DFT results

crystal	case	functional	remark	result
In-Ga-Zn oxide (amorphous, 1:3:6 metal atomic ratio)	Ga atom (bonded to 4 O at 1.79 to 1.87 Å), non-defective cell, melt-quench realization 2	r2SCAN	such values missed their lab check; a learned potential made the glass	gallium-71 quadrupolar coupling C_Q -17.5 MHz; quadrupole asymmetry parameter η 0.37
gas-phase dissociative ionization e⁻ + SiMe(NH2)2 → SiMe(NH2) + NH2⁺ + 2 e⁻	-	ωB97M-V//ωB97X-D3(BJ)	not checked against measurements	thermodynamic threshold (T = 0 K) 13.79 eV
amorphous In-Zn oxide (In:Zn = 2:1)	O atom (bonded to 2 In and 1 Zn; 3.71 Å from the defect) at an O vacancy (charge +2; the missing O was bonded to 3 In; nearest metals In at 2.1 Å, In at 2.6 Å, In at 3.4 Å, In at 3.5 Å and In at 3.5 Å)	LAK on r2SCAN geometries	such values missed their lab check; a learned potential made the glass	electric quadrupole coupling constant C_Q of the O-17 nucleus 4.48 MHz
glassy SiO2 of low density	one H2O molecule	transition-state theory on PBE0-D3(BJ) on r2SCAN+rVV10 geometries	not checked against measurements; the glass is a bond-switching model; may hold only below about 10^5 Pa; uncertain by an order of magnitude or more; a real film may be far more permeable; in some cells what the saddle joins is unconfirmed, or a lower path may be missing, or the top is approximate, as no saddle converged, or one of the path's saddles is unconfirmed, so the barrier may be too low	log10 permeability in mol/(m s Pa) at 25 °C (dilute-gas limit, median of 5 cells) -11.0